DFT results

monoclinic HfO2 in P21/c, pair made of a substitutional Ba impurity at the Hf site and a substitutional S impurity at the O site, charge state +4, 3-fold coordinated O site, C1 symmetry by HSE06 at r²SCAN's lattice → mean distance from S to 3 O neighbours (for the defect's S) 1.539 Å